First-principles data

Q: What does HSE06 hybrid DFT give for triclinic O<sub>12</sub>P<sub>3</sub>V<sub>2</sub> [P-1, triclinic]?
A: The largest magnitude of the magnetisation integrated over one V-centred atomic sphere is 0.79 μB.